Computed values

1. CH3-capped (101) facet of SiO2 in the α-cristobalite phase with 4.9 Si–CH3 bonds per nm², O atom (in O2; bonded to O, and to Si of the surface) of reacted O2 (turned into CH3O2 (with CH3 from the slab, on Si)), surface coverage 0.61 nm⁻²: HSE06 ΔSCF on r²SCAN+rVV10 geometries (remark: its lab check passed, but had no case like this; other products may be lower) oxygen 1s ionisation energy referred to the adsorbate-free surface's vacuum level after calibration against a single measured line 538.01 eV, O 1s chemical shift referenced to the substrate's own O 1s line 1.26 eV
2. IGZO (P2/m), Ga-site Co (Co_Ga), no cation disorder, net spin moment per supercell 3 μB in charge state +1 and 4 μB in charge state 0: DFT (r2SCAN) (remark: the spin is unsure; a lower electronic state was found; such values missed their lab check) effective vibrational energy ħΩ of the charge +1 state along the +1/0 configuration coordinate 39 meV, relaxation energy in charge state 0, from the equilibrium geometry of charge state +1 0.85 eV, S_HR in charge state 0, from the geometry of charge state +1 19, effective vibrational energy ħΩ of the charge 0 state along the +1/0 configuration coordinate 38 meV, emission bandwidth at 0 K for electron capture by a center of charge +1 0.50 eV